| formula | space group | theory | CBM effective mass [m₀] |
|---|---|---|---|
| Ba2ThMn2As4 | C2/m | r2SCAN meta-GGA | 0.42 |
| InSeBr | Pmmn | r2SCAN+rVV10 | 0.55 |
| ferroelectric lithium niobate | R3c | r2SCAN meta-GGA | 1.72 |
| PdSCl2 | P-1 | r2SCAN+rVV10 | 1.45 |
| lanthanum copper oxyselenide | P4/nmm | r2SCAN meta-GGA | 0.61 |
| Pb2InNbO6 | Imm2 | r2SCAN meta-GGA | 0.42 |
| Ge3Te2Se | P3m1 | r2SCAN+D4 | 0.21 |
| RhOCl | Pmmn | r2SCAN+rVV10 | 0.80 |
| SnGe2O6 | C2/m | r2SCAN meta-GGA | 0.28 |
| Ra2CdWO6 | Fm-3m | r2SCAN meta-GGA | 1.79 |
| Pb6B10O21 | P-1 | r2SCAN meta-GGA | 1.54 |
| SnAs2O6 | P-31m | r2SCAN meta-GGA | 0.35 |
| GeAsTe4I3 | P3m1 | r2SCAN+D4 | 0.38 |
| Ba2ZrPoO6 | R-3 | r2SCAN meta-GGA | 0.55 |